{"compound": "Y4CoGa12", "space_group": "Im-3m", "system": "temperature: 1200", "method": "PET-MAD, by classical dynamics", "average coefficient of linear thermal expansion between 300 K and 1200 K from MD simulations using a universal machine-learning potential [×10⁻⁶ K⁻¹]": 19.7}